Simulation summary

Crystal & Symmetry & Case & Method & Remark & Result \\
\hline
FeSi-type OsSi & P213 & neutral Os-on-Si antisite, 32-atom cell & PBE & - & mean outward shift of the defect site's first shell of neighbours 0.081 Å; largest shift of a host atom 0.352 Å \\
NbTiSi2 (1 0 0) surface & Immm & 7.2-Å-thick slab & PET-OMat-S (machine-learned potential) & - & surface energy 1.78 J/m² \\
Sn2Ni3Cu & Immm & - & PBE & - & energy of formation -0.12 eV per atom \\
ordered Hf0.5Zr0.5C & R-3m & neutral zirconium antisite on the hafnium site, vs. pure elements, 28 atoms/cell & PBE & doubtful: it includes the strain energy of another functional's geometry & defect formation energy 0.16 eV \\
Cu3Au-type Ir3V & - & neutral oxygen at an interstitial site, 32-atom supercell, V-rich conditions & r2SCAN+rVV10 & - & defect formation energy 1.74 eV \\
PtNiSi2 & P4mm & - & PBEsol & - & density of states within about 0.4 eV of the Fermi level 0.277 states/eV per atom \\
BiSbTe3 & - & two-dimensional (2D) nanosheet & HSE06@PBE & - & ionization potential 5.41 eV \\
HfSe2 & P63/mmc & two-dimensional (2D) nanosheet, 1 layer thick & PBE+D3(BJ) & - & cleavage energy 0.41 J/m² \\